| Compound | System | Theory | Remark | Result |
|---|---|---|---|---|
| clean Ge(001)-2×1 with −1.5% in-plane biaxial strain | reaction Si2H6(g) → Si2H5* + H* (dissociative adsorption) at the two atoms of one dimer (bare Ge and bare Ge), lateral cell area of 2.48 nm² | r2SCAN+rVV10 | not checked against measurements | pre-reaction adsorption energy, negative when bound -0.53 eV; E_rxn (product vs. separated reactants) -1.78 eV |
| a-SiO2 with 4.1 OH/nm² | etch step (*O)SiF3 + H2O(g) → *OH + SiF3(OH)(g) (H2O breaking the last Si-O back bond; once the site has reacted with 2 HF), one Si at the site coordinated before the step to F at 1.56, 1.57 and 1.57 Å and O at 1.60 Å, 1.45 nm² simulation cell | ωB97M-V//r2SCAN+rVV10 with a CCSD(T) cluster correction | not checked against measurements; one patch of a glass that a learned potential made; one site of one small amorphous model; the surface is metastable, as it has a lower form | binding energy of the reactant on the surface before reaction (negative if bound) -0.40 eV; ΔE_rxn (separated reactants → separated products) 0.41 eV; reaction energy from the separated reactants to the adsorbed products, before desorption -0.29 eV |
| 2×1 reconstruction of the clean Si(001) surface | reaction GeH3C4H9(g) → GeH2C4H9* + H* (dissociative adsorption) at the two atoms of one dimer (bare Si and bare Si), lateral cell area of 2.36 nm² | RPBE//r2SCAN+rVV10 | not checked against measurements | pre-reaction adsorption energy, negative when bound 0.00 eV; E_rxn (product vs. separated reactants) -1.62 eV |
| OH/H-terminated AlN(10-10), with one OH per surface Al and one H per surface N | reaction O-H* + MoO2Cl2 → O-MoO2Cl* + HCl (first ligand exchange), lateral cell area of 0.93 nm² | ωB97M-V//r2SCAN+rVV10 | not checked against measurements | pre-reaction adsorption energy, negative when bound -1.72 eV; ΔE_rxn from the separated reactants to the separated products -0.51 eV; E(separated products, best site found) − E(separated reactants) -0.57 eV; reaction energy from separated reactants to adsorbed products, before desorption -0.78 eV; energy of desorption of the gaseous product 0.28 eV |
| uncovered β-Si3N4(0001) | reaction Hf(NMe2)4 → Hf(NMe2)3* + NMe2* (dissociative adsorption), lateral cell area of 1.50 nm² | r2SCAN+rVV10 | not checked against measurements | pre-reaction adsorption energy, negative when bound -6.26 eV |
| 2×1-reconstructed Si0.5Ge0.5(100) surface, one Cl per dimer atom | etch step (*Ge)(*Si)SiCl2 + HCl(g) → (*Ge)SiCl3 + *SiH (HCl breaking the Si-Si back bond; once the site has reacted with 1 Cl2), A = 1.22 nm² per surface cell | rev-vdW-DF2//r2SCAN+rVV10 | not checked against measurements; includes the strain of a crowded layer; one random arrangement of the alloy | binding energy of the reactant on the surface before reaction (negative if bound) -0.16 eV; product energy with respect to the separated reactants -0.88 eV |
| fluorinated (0001)-oriented alpha-phase Al2O3, fluorine areal density 15.3×10¹⁴ cm⁻² | ligand transfer F* + GeCl4 → Cl* + GeFCl3, which hands Cl to a top Al atom (originally bonded to 3 O and 3 F), A = 1.37 nm² per surface cell | rev-vdW-DF2//r2SCAN+rVV10 | not checked against measurements | binding energy of the reactant on the surface before reaction (negative if bound) -0.26 eV; energy change of reaction at infinite separation of reactants and products, using the lowest-energy form of the surface found 1.22 eV |
| 4H-SiC(0001), otherwise H-terminated | reaction H2(g) + Cl* → H* + HCl(g) (exchange with a surface group; the two bonds swap partners) at a surface Si atom, with an H-terminated Si neighbour, 0.98 nm² supercell | r2SCAN+rVV10 | not checked against measurements | pre-reaction adsorption energy, negative when bound -0.03 eV; ΔE_rxn from the separated reactants to the separated products 1.01 eV; reaction energy from separated reactants to adsorbed products, before desorption 0.90 eV; energy of desorption of the gaseous product 0.11 eV |